SiO2(101) (α-cristobalite, 4.9 single silanols/nm²), band of the rock of CH3 bonded to C (mixed with the Si-O stretch of O bonded to Al and Si; the 2nd highest in wavenumber of 5 such; 3 modes per cell) at the reacting site after the step O-SiMe3* + [AlMe2(OiPr)]2 → O-Al2Me3(OiPr)2* + SiMe4 (earlier: SiMe3(NMe2) binds at O-H and loses NMe2 as HNMe2), lateral cell size 1.6 nm² | r2SCAN+rVV10 (remark: the product may have lower forms) | portion of the band attributable to the stated motion 39 %